At the DFT-PBEsol level, a (001)-oriented film of intermetallic PtPd3Ag2 (with a thickness of about 8 Å, orientation given in the ordered crystal's own axes) shows an E_vac − EF of 4.90 eV.
At the DFT-HSE06 level, an As atom occupying a Se lattice site (As_Se) (site 1 of 2) in a sheet of ReSeTe (substitution level 1/12) (remark: doubtful: the k-mesh, or the interpolation on it, may be too coarse) shows an E_vac − EF of 4.87 eV.
At the DFT-r2SCAN level, the (10-10) surface of In2PSb [P-3m1] (6.9 Å film) shows an E_vac − EF of 4.09 eV.
At the DFT-HSE06 level, the (110) facet of intermetallic MgMnAu2 [No. 123] (6.8 Å thick layer) shows an E_vac − EF of 4.16 eV.
At the r2SCAN+D4 level, the (100) surface of CaAl4 [I4/mmm] (8.6 Å film) shows an E_vac − EF of 3.95 eV.
According to r2SCAN+D3(BJ)-ATM, the (110) facet of intermetallic TiNbWAl [No. 99] (6.9 Å thick layer) has an E_vac − EF of 4.68 eV.
At the DFT-PBEsol level, the (10-10) surface of YNi4GaAl2 [R-3m] (5.8 Å film) shows an E_vac − EF of 4.11 eV.
According to MS-PBEl, the (100) surface of Ca2In3 [Fdd2] (10.8 Å film) has an E_vac − EF of 3.22 eV.
At the DFT (LDA) level, the (100) surface of ScTiIr [Pnma] (9.7 Å film) shows an E_vac − EF of 2.58 eV.
According to DFT-r2SCAN, the (10-10) surface of Y3CuAl3Ge2 [P-62m] (18.1 Å film) has an E_vac − EF of 2.98 eV.
At the DFT-HSE06 level, a 2D form of nickel aluminum selenide (Ni2Al2Se5) [No. 164] (layer count 2) (remark: not the ground state; doubtful) shows an E_vac − EF of 3.89 eV.
According to DFT-r2SCAN, the (10-11) facet of iron rhodium silicide (FeRh4Si2) [No. 166] (3.5 Å thick layer) has an E_vac − EF of 4.44 eV.
At the r2SCAN+SOC level, the (001) facet of gold copper germanide (Au4Cu4Ge) [No. 139] (5.7 Å thick layer) shows an E_vac − EF of 4.67 eV.
At the DFT-HSE06 level, the (001) surface of Co4AgSe8 [F-43m] (10.0 Å film) shows an E_vac − EF of 5.78 eV.
At the DFT-r2SCAN level, the (111) surface of Hf6Zr2N [Fm-3m] (15.4 Å film) shows an E_vac − EF of 4.53 eV.
At the DFT-PBEsol level, a (100) film of NiAu5 (about 13 Å thick ({100} on the underlying tetragonal axes), with Ag for the outermost Au) shows an E_vac − EF of 4.51 eV.
According to DFT (LDA), the (001) facet of intermetallic SrPtIn [No. 198] (3.5 Å thick layer) has an E_vac − EF of 3.88 eV.
At the HSE12 level, a sheet of HfVS2Se2 (remark: doubtful: this k-mesh is coarse for a metal) shows an E_vac − EF of 6.16 eV.
According to HSEsol+SOC, the (10-10) facet of intermetallic TaMo5 [No. 164] (11.6 Å thick layer) has an E_vac − EF of 4.05 eV.
At the r2SCAN+D3(BJ) level, the (110) facet of intermetallic Pd2ZnIn [No. 225] (4.4 Å thick layer) shows an E_vac − EF of 4.45 eV.
At the DFT-r2SCAN level, the (311) surface of VCo3 [Pm-3m] (4.2 Å film) (remark: doubtful: this method may have relaxed the cell to another structure than the given one) shows an E_vac − EF of 4.28 eV.
At the BEEF-vdW level, the (001) facet of intermetallic Fe3Co2 [No. 139] (14.1 Å thick layer) shows an E_vac − EF of 4.16 eV.
At the WC level, the (001) facet of scandium germanide (ScGe) [No. 62] (10.8 Å thick layer) shows an E_vac − EF of 3.31 eV.
At the DFT-PBEsol level, the (110) facet of zirconium iron nitride (Zr3FeN) [No. 63] (9.3 Å thick layer) shows an E_vac − EF of 3.10 eV.
At the HISS level, a (001)-oriented film of iridium nickel germanide (Ir2NiGe4) (thickness ≈ 11 Å, indices referred to the ordered cell, Co substituted for the outermost Ir) shows an E_vac − EF of 4.75 eV.
At the r2SCAN+SOC level, the (001) facet of intermetallic Pt6AuCu5 [No. 71] (11.6 Å thick layer) shows an E_vac − EF of 5.25 eV.
According to DFT-PBEsol, a (110)-oriented film of intermetallic Sc4RhGa3 (~9 Å thick, outermost Ga replaced by In) has an E_vac − EF of 4.23 eV.
According to DFT-r2SCAN, the (001) facet of titanium germanide (TiGe) [No. 63] (12.8 Å thick layer) has an E_vac − EF of 3.98 eV.
According to DFT (LDA), a (001)-oriented film of yttrium aluminum selenide (Y3AlSe2) (thickness ≈ 13 Å, indices referred to the ordered cell, Lu substituted for the outermost Y) has an E_vac − EF of 3.38 eV.
According to rMGGAC, the (10-10) surface of Y3ZnAl2 [P-3m1] (4.4 Å film) has an E_vac − EF of 3.17 eV.
At the v2-sregTM level, the (001) facet of intermetallic AgInSn3 [No. 12] (17.4 Å thick layer) shows an E_vac − EF of 4.11 eV.
According to DFT-HSE06, the (010) surface of Nb2WTiO8 [Cmmm] (10.3 Å film) has an E_vac − EF of 4.00 eV.